First-principles data

Calculations on an In atom (bonded to 5 O; 3.89 Å from the defect) at an O vacancy holding one H (charge +1; as H on metal; the missing O was bonded to 1 In and 2 Ga; nearest metals Ga at 2.0 Å, In at 2.1 Å, Ga at 2.2 Å, Ga at 3.1 Å and In at 3.6 Å) in amorphous In-Ga-Zn oxide (In:Ga:Zn = 1:4:1) with r2SCAN meta-GGA (remark: such values missed their lab check, which had only other elements; a learned potential made the glass) yield a C_Q (e²qQ/h) of ¹¹⁵In of -191 MHz and a η (EFG) of 0.62.
Calculations on an O atom (bonded to 2 Ga and 1 Zn; to 2 Ga and 2 Zn without the defect; 2.37 Å from the defect) at an O vacancy holding one H (charge +1; as H on metal; the missing O was bonded to 1 In, 2 Ga and 1 Zn; nearest metals Ga at 1.8 Å, Zn at 1.8 Å, In at 2.2 Å, Ga at 2.9 Å and In at 3.7 Å) in amorphous indium gallium zinc oxide with an atomic ratio of In:Ga:Zn = 2:1:1 with r2SCAN meta-GGA (remark: not checked against measurements; a learned potential made the glass; without the cell's charged background, about 0.2 eV higher per unit of positive charge; with the core hole its sign may differ) yield an initial-state oxygen 1s core-electron binding energy minus its mean value in the film without defects of 0.33 eV and a change in the atom's initial-state O 1s binding energy on introducing the defect of 0.01 eV.
With r2SCAN+rVV10, we obtain for a Cl atom (in Cl4W; bonded to W, and to Si of the surface) of reacted WCl5 (split into Cl4W (on Ni and Si) and Cl (on Si)) on bare NiSi (010) substrate (Pnma axes, b < a, c) (adsorption density 0.89 nm⁻²) (remark: the thin slab distorts; the surface is metastable, as it has a lower form; other products may be lower) a Cl-W bond distance of 2.61 Å, an adsorbate–substrate bond distance d(Cl–Si) of 2.23 Å and a height h above the top non-H atom of the adsorbate-free slab of 2.1 Å.
With GGA-PBEsol, we obtain for Ti5Si3 (P63/mcm) (structure type Mn5Si3, tensile axis ∥ [0001], other σ_ij = 0) (remark: past the first instability in r2SCAN) a true stress at 25% elongation of 25.8 GPa and a true stress at 27.5% elongation of 24.7 GPa.
With PBEsol ΔSCF on HSE06 geometries, we obtain for a Zr atom (bonded to 6 O at 2.07 to 2.28 Å; 2.2 Å from the defect's centre; 4.0 Å into the orthorhombic Hf0.5Zr0.5O2 from the interface) at an O vacancy (charge +1; spin moment 1 μB; 4.5 Å into the orthorhombic Hf0.5Zr0.5O2 from the interface) in a stack of orthorhombic Hf0.5Zr0.5O2(100)/amorphous SiO2 stack (remark: atoms' shifts narrowly missed their lab check; one small model of the interface; the alloy is an ordered stand-in) a Zr 3d core-level shift in the initial-state approximation, with respect to the same atom in the absence of the defect of 0.06 eV.
Calculations on an In atom (bonded to 5 O; 2.55 Å from the defect) at interstitial H (charge -1; as H on metal; nearest metals Zn at 1.6 Å, In at 2.3 Å, In at 2.6 Å, Zn at 3.7 Å and Ga at 3.7 Å) in amorphous indium gallium zinc oxide with an atomic ratio of In:Ga:Zn = 3:1:1 with r2SCAN meta-GGA (remark: not checked against measurements; a learned potential made the glass; usually not the lowest form at this charge; includes a lasting rearrangement of the glass; without the cell's charged background, about 0.2 eV higher per unit of positive charge; with the core hole its sign may differ) yield an initial-state indium 1s core-electron binding energy minus its mean value in the film without defects of -0.13 eV and a change in the atom's initial-state In 1s binding energy on introducing the defect of -0.27 eV.
Calculations on an ordered monolayer of the alcohol C18H38O (R-OH → RO* + H*, R = octadecyl, H* on a surface anion) on bare β-Ga2O3(010) (4.37 molecules per nm², 3 per cell) with rev-vdW-DF2 (remark: this kind of calculation missed its lab check) yield a height of the monolayer's topmost atom above that of the uncoated surface, excluding hydrogen atoms of 18.8 Å.
Calculations on Co diffusion via vacancies in Ag (Fm-3m) (substituting for Ag, as a complex with a vacant Ag site) with r2SCAN meta-GGA (remark: not checked against measurements) yield an E_m (3D) of 0.67 eV, a highest transition-state energy among the impurity hops, referenced to the ground-state impurity–vacancy complex of 0.67 eV and a binding energy of the solute–vacancy pair (positive values mean binding) of 0.00 eV.
With r2SCAN meta-GGA, we obtain for P at the coincidence interface of Mo(110) with N-terminated WC-type TaN(0001) (one solute atom per 1.05 nm², matched at 15:14 surface cells, rotated by 0.4°, TaN strained by 1.4% and -0.7%) (remark: this method missed its lab check; an idealized interface, with no sites tried inside the TaN; the fracture surfaces are metastable) an effect of solute on work of separation, per solute atom, Rice-Wang (positive = cohesion-enhancing, negative = embrittling), Mo-side fracture surface carrying the solute of -1.91 eV and a change in the Griffith work of interfacial separation due to the solute (solute on the Mo fracture surface) of -0.29 J/m2.
Calculations on the band of the S-C stretch of CH2 bonded to C and S (one mode per cell) at the reacting site after the step OH* + EtSH → SEt* + H2O on hydroxylated m-HfO2(-111) surface (OH coverage: 2.3 nm⁻² terminal, 2.3 nm⁻² bridging) (computational cell 1.3 nm² in area) with r2SCAN+rVV10 (remark: the product may have lower forms) yield an average interatomic distance in the bonds that stretch of 1.828 Å and a Cartesian force constant of the bonded pair projected onto the bond axis of 11.3 eV/Å².
With HSE06 hybrid DFT, we obtain for a pair made of Al on the Si site and Zr on the Si site in alpha-quartz SiO2 (P3221) (lowest formation energy configuration for each q) (remark: the pair may not be bound; not checked against measurements) a lowest eigenvalue of the elastic dipole tensor in charge state -1, with the Fermi level at the VBM (positive for lattice expansion) of 2.1 eV, a middle principal elastic dipole moment at charge -1, Fermi level at VBM (sign convention: positive expands the crystal) of 5.3 eV and a maximum eigenvalue of the elastic dipole tensor P_ij for q = -1 and E_F = E_VBM (positive = expansive) of 11.2 eV.
With rev-vdW-DF2, we obtain for S at a subsurface interstitial site of the N-terminated ε-phase TaN(10-11) surface (1.2 S/nm², most stable site at a depth of 2.15–4.3 Å) (remark: this method missed its lab check on pure metals) an energy of absorption of sulfur with respect to gaseous H2S minus H2 (negative when exothermic) of 5.96 eV and an energy relative to the S adatom of 9.04 eV.
Calculations on an O atom (bonded to 4 In; 2.78 Å from the defect) at an O vacancy (charge 0; the missing O was bonded to 3 In; nearest metals In at 1.6 Å, In at 1.9 Å, In at 2.1 Å, In at 3.6 Å and In at 3.6 Å) in amorphous In-Zn oxide (In:Zn = 5:1) with r2SCAN meta-GGA (remark: not checked against measurements; a learned potential made the glass; with the core hole its sign may differ) yield an initial-state oxygen 1s core-electron binding energy minus its mean value in the film without defects of 0.66 eV and a change in the atom's initial-state O 1s binding energy on introducing the defect of 0.12 eV.
Calculations on an O atom (bonded to 2 Ga; to 3 Ga without the defect; 3.04 Å from the defect) at interstitial H (charge +1; as a hydroxyl; nearest metals Ga at 2.3 Å, Ga at 2.5 Å, Ga at 2.5 Å, Ga at 2.7 Å and Ga at 3.2 Å) in amorphous In-Ga oxide (In:Ga = 1:5) with r2SCAN meta-GGA (remark: not checked against measurements; a learned potential made the glass; without the cell's charged background, about 0.2 eV higher per unit of positive charge; with the core hole its sign may differ) yield an initial-state oxygen 1s core-electron binding energy minus its mean value in the film without defects of -0.70 eV and a change in the atom's initial-state O 1s binding energy on introducing the defect of -0.71 eV.
Calculations on the recoil ejection of H from the surface of dimerized Si(100) (2×1) with a single H chemisorbed on every dimer atom (50° off-normal (outward) kick at a random open azimuth on the outermost H atom, surface bond count 1 (H-Si), 1.18 nm² surface cell at 0 K) with HSE06 on r2SCAN geometries (remark: the same calculation in r2SCAN missed its lab check on differences between elements' cohesive energies) yield an energy cost of removing a neutral hydrogen atom with all atomic positions fixed of 3.49 eV.
With r2SCAN+rVV10, we obtain for a shorted capacitor with a tetragonal BaTiO3 (001) ferroelectric layer (P4mm) on SrRuO3(001) with SrO termination and under Pt(001) (17 cation planes thick, ending in TiO2, cubic perovskite SrRuO3 and fcc Pt strained to fit the film, abrupt single-domain model, polarized away from the top interface, reached by spontaneous reversal from the opposite polarity, at the interface that the polarization points away from) (remark: not checked against measurements) an interfacial separation (outermost film cations to first electrode plane) of 2.15 Å, a buckling Δz of the first electrode plane of 0.00 Å, a net Bader charge on the half of the electrode adjacent to the interface of 0.40 e/nm², a mean O Bader charge (outermost O sites of the film) of -1.14 e and a greatest out-of-plane protrusion of the film's O atoms past its interfacial cation layer of 0.04 Å.
With transition-state theory with Eckart tunneling on PBE0-D3(BJ)//ωB97X-D3(BJ), we obtain for the protolytic ligand substitution of RhF6(g) with CH3CH(CH3)OH(g) that produces Rh(CH3CH(CH3)O)F5(g) and releases HF(g) (remark: the same calculation in ωB97M-V missed its lab check on rates; in ωB97M-V at 300 °C it's limited by collisions, so only an upper bound; needs a change of spin, so may be far slower; overstated, as the saddle lies below the reactants) a log10 of the second-order rate constant (cm^3 molecule^-1 s^-1) for the S = 3/2 pathway at 100 °C in the infinite-pressure limit of -9.8, a log10 of the second-order rate constant (cm^3 molecule^-1 s^-1) for the S = 3/2 pathway at 200 °C in the infinite-pressure limit of -10.4, a log10 of the second-order rate constant (cm^3 molecule^-1 s^-1) for the S = 3/2 pathway at 300 °C in the infinite-pressure limit of -10.9 and a log10 of the second-order rate constant (cm^3 molecule^-1 s^-1) for the S = 3/2 pathway at 400 °C in the infinite-pressure limit of -11.2.
With rev-vdW-DF2//r2SCAN+rVV10, we obtain for a neutral Ga atom on Si's site in Br-covered Si(001)-2×1 (2.36 nm² cell) (remark: r2SCAN+rVV10 missed its lab check) a surface-layer segregation energy, referenced to the ninth layer, negative if favourable of -0.24 eV, a second-layer (first subsurface layer) segregation energy, referenced to the ninth layer, negative if favourable of -0.04 eV, a ΔE_seg (L9 → L3, trough site between dimer rows), <0 favourable of -0.16 eV, an energy change on moving the atom from the ninth to the third layer, beneath a dimer row of 0.09 eV, an E_seg, 9th → 4th layer, between dimer rows (negative if favorable) of -0.11 eV and a ΔE_seg (L9 → L4, sub-dimer-row site), <0 favourable of 0.08 eV.
With HSE06 hybrid DFT, we obtain for O_i near the SiO2/GaN interface, both polar faces of GaN (0.2 Å into the GaN from interface 1, the Ga face, (0001), of GaN against SiO2, bonded to 4 Ga at charge +2, bonded to 3 Ga at charge -2) (remark: one site in one model; includes a wider rearrangement of the stack; the defect moves or rebonds away from this site; its depth differs with its charge; this method missed its lab check) an effective correlation energy U_eff at charge state +1 of 0.37 eV.
With DD-r2SCAN, we obtain for a pair made of N on the O site and Sr on the Zr site in m-ZrO2 (lowest formation energy configuration for each q) (remark: not checked against measurements) a relaxation volume ΔV_rel of the +3 charge state, Fermi energy at the valence band edge of 13.2 Å³, a charge-state +3 relaxation volume, Fermi level pinned to the conduction band edge of 14.2 Å³, a strain derivative of the defect formation energy, dE_f/dε, for biaxial tension in the (001) plane, q = +3, E_F at the VBM of -205 meV/% and a formation energy change per unit tensile strain under [100] uniaxial stress, q = +3, E_F at the valence band maximum of -41 meV/%.
Calculations on an O atom (of a hydroxyl; neighbours Zn at 2.01 Å (which has 4 O), In at 2.21 Å (5 O), Zn at 2.23 Å (4 O); H at 0.971 Å; 0.97 Å from the defect) at interstitial H (charge +1; as a hydroxyl; nearest metals Zn at 2.4 Å, In at 2.5 Å, Zn at 2.6 Å, Ga at 2.8 Å and Zn at 3.5 Å) in amorphous In-Ga-Zn oxide (In:Ga:Zn = 1:3:2) (1 eV broadening, energy scale calibrated to ZnO's measured peak) with r2SCAN with half a core hole (remark: not checked against measurements; a learned potential made the glass) yield a maximum cross-section σ_max of the 1st of 3 O K-edge absorption peaks of 1.44 Mb, an O K-edge absorption cross section at the 2nd of 3 peaks of 0.83 Mb and an oxygen K-edge X-ray absorption cross section at peak 3 of 3 of 0.89 Mb.
With rev-vdW-DF2, we obtain for AlCl adsorbed on Al-terminated Ni2Al3(10-11) (remark: this method missed its lab check) an E_ads (negative if bound) of -2.21 eV and a formation energy with Al(s), HCl(g) and H2(g) as reference states of -1.83 eV.
Calculations on Mg_Hf point defect close to the interface of amorphous HfO2 on amorphous InGaZn4O7 (site in the amorphous HfO2 film, 0.7 Å off interface 1, CN = 5 (O)) with HSE06 hybrid DFT (remark: one site in one model; a metastable level; involves a charge at which the stack's own anions bond to each other; not converged with the cell's size; this method missed its lab check; includes rebonding) yield a ΔQ = (Σ m_i ΔR_i²)^½ between charge states +2 and +1 of 9.0 amu^½ Å.
Calculations on a pair made of Si on the In site and Si on the In site in cubic In2O3 (charge +2, C1 symmetry, local vibrational mode: the 4th highest of 8 found about its light atoms) with r2SCAN meta-GGA (remark: its lab check passed, but had no case like this; further local modes may be missing) yield a harmonic wavenumber of 773 cm⁻¹, a mode wavenumber in the harmonic approximation when both Si atoms in the defect are ³⁰Si rather than ²⁸Si of 765 cm⁻¹ and a harmonic LVM frequency with one ¹⁶O located 1.69 Å from the defect Si replaced by ¹⁸O of 755 cm⁻¹.
With PBEsol + spin-orbit coupling + Landauer transport, we obtain for Cl at the Σ5 CSL twist boundary on the (001) plane of fcc Ir (substituted for Ir, areal solute concentration 2.71 atoms/nm²) (remark: the same calculation in r2SCAN missed its lab check on pure metals' clean boundaries; may not be converged) a solute-induced increase in specific grain boundary resistance of 0.146 fΩ m², a resistance–area product (RA) of 0.758 fΩ m², an average electron reflection coefficient of 59.3 % and a ballistic Landauer conductance per unit area of 0.7824 ×10¹⁵ S/m².
With GGA-PBEsol, we obtain for P42/nmc-phase HfO2 whose cation sites are 6.25% La and whose O sites are 1.56% vacant, the vacancies compensating the dopant (epitaxially strained to the (111) plane of the polar phase at -2% biaxial strain, in its own lowest-energy orientation, single Hf30La2O63 SQS) (remark: the same calculation in r2SCAN+rVV10 missed its lab check; the tetragonal cell is distorted, and is tetragonal only on average) a film energy relative to the polar orthorhombic phase (Pca2_1) film of 7.7 meV per formula unit.
Calculations on an ordered monolayer of the carboxylic acid C7H6O2 (R-COOH → RCOO* + ½ H2, R = phenyl) on clean tantalum (110) surface (Γ = 5.21 molecules nm⁻², 2/cell) with rev-vdW-DF2 (remark: not checked against measurements; a carboxylate has bent over, and binds through its carbon too) yield an energy of reaction per attached molecule starting from the unfunctionalised substrate and the gas (negative if downhill) of -3.15 eV and an energy change per unit area on reaction of the gas with the uncoated surface (negative if energy is released) of -16.4 eV/nm².
With r2SCAN molecular dynamics, we obtain for one impact of a neutral 25 eV He atom on rearranged form of amorphous Si3N4 with F and NH (incident along the normal, on a line that passes 1.77 Å from H 0.7 Å above the top and 1.30 Å from N at the top, slab at 0 K, depths below the host's highest atom, negative above it) (remark: one trajectory, not a mean; a learned potential made the glass) a slab kinetic energy at 111.1 fs of 5.03 eV.
Calculations on the protonolysis reaction SiBr2(OCH3)2(g) + CH3OH(g) → SiBr(OCH3)3(g) + HBr(g) with PW6B95-D3(BJ)//ωB97X-D3(BJ) (remark: the same calculation in ωB97M-V missed its lab check on activation energies) yield a ΔH‡ (298 K, singlet path, vs. separated reactants) of 42.2 kJ/mol.
With DD-PBE0 + transition-state theory with r2SCAN prefactors, we obtain for interstitial H in amorphous In-Ga-Zn-O with an In:Ga:Zn atomic ratio of 2:1:3 (N = 162 atoms, sample 7) (remark: a learned potential made the glass; the activation energy is too high, to judge by measurements) a log10 of the frequency factor D_0 for diffusion in cm²/s, charge +1, 100–400 °C of -1.8.
Calculations on an In atom (bonded to 5 O; 3.95 Å from the defect) at interstitial H (charge -1; as H on metal; nearest metals In at 1.7 Å, Zn at 1.8 Å, In at 2.1 Å, In at 3.3 Å and In at 3.4 Å) in a-In-Zn-O (cation ratio In:Zn = 2:1) with LAK on r2SCAN geometries (remark: such values missed their lab check, which had only other elements; a learned potential made the glass; usually not the lowest form at this charge) yield a C_Q (e²qQ/h) of ¹¹⁵In of -245 MHz.
With HISS, we obtain for near-interface Ge dangling bond (back bonds: 2 Ge, 1 O) in Al2O3 on Ge(001) (0.9 Å into the Ge from interface 1, the upper (001) face of Ge against Al2O3, total charge -1, reaction: Ge-H + H in a bond of the channel → bare Ge + H2) (remark: one path at one site in one model; the reactants have a lower arrangement; not checked against measurements) an energy of the initial state relative to the neutral dangling bond alone, H2 in the gas and an electron at the conduction edge of Ge of 0.41 eV.